Computed values

At the r²SCAN on r²SCAN+rVV10 geometries level, a Wulff-shaped particle of θ (C2/m) Al2O3 (water chemical potential of -1.0 eV referenced to the isolated H2O molecule at 0 K, from bulk and surface energies alone) (remark: the same calculation in r2SCAN+rVV10 missed its lab check) shows an equivalent sphere diameter below which it is more stable than the α (corundum, R-3c) phase (at that phase's density) of 2.3 nm.